Calculations on Si₄Ti₃W in Pm with r2SCAN meta-GGA yield a V/N of 14.5 Å3/atom.

With DFT (PBEsol), we obtain for GaB3N2As2 in R3m a V/N of 11.2 Å3/atom.

Calculations on B3 beryllium sulphide with DFT (PBE) yield a V/N of 14.5 Å3/atom.

With DFT (PBEsol), we obtain for BST50 in P4mm ((110) in-plane biaxial strain of -1%) a V/N of 12.1 Å3/atom.

Calculations on AsGaInSb in Pmm2 ((001) in-plane biaxial strain of -1.5%) with PET-OMAD-S (machine-learned potential) yield a V/N of 28.0 Å3/atom.

With r2SCAN meta-GGA, we obtain for Ge₄NiPd₂Pt in Pm ((001) in-plane biaxial strain of -3%) a V/N of 15.1 Å3/atom.

Calculations on In₃N₈Sc₄Y in Pm ((001) in-plane biaxial strain of -1%) with MACE-MPA-0 (machine-learned potential) yield a V/N of 12.2 Å3/atom.

Calculations on AlGa₃Sb₄ in Amm2 (-2% uniaxial deformation along [010]) with DFT (PBE) yield a V/N of 30.0 Å3/atom.

Calculations on TlVO3 in Pbcm with PBE+U yield a V/N of 18.1 Å3/atom.

With DFT (PBE), we obtain for BaHf₂O₆Sr in P4/mmm (-0.5% uniaxial deformation along [001]) a V/N of 14.4 Å3/atom.

With r2SCAN meta-GGA, we obtain for Pb₂SeTe in Pm ((010) in-plane biaxial strain of -1.5%) a V/N of 31.7 Å3/atom.

Calculations on Au₂Se₄SiZn in I4̄ with optB88-vdW yield a V/N of 24.8 Å3/atom.

With PBE+D3(BJ), we obtain for P₄S₃Se₃ in Cm ((001) in-plane biaxial strain of -2.4%) a V/N of 19.1 Å3/atom.

Calculations on PdPtSe₃Te in Pc ((001) in-plane biaxial strain of +3%) with optB88-vdW (remark: doubtful: it relaxed to a cell whose proportions differ from the given one's by over 8%) yield a V/N of 25.8 Å3/atom.

With MACE-MPA-0 (machine-learned potential), we obtain for O₇Sb₂Sn₂ in P2₁/c a V/N of 20.1 Å3/atom.

With DFT (PBEsol), we obtain for BaZrAl6 in P4/mmm a V/N of 20.1 Å3/atom.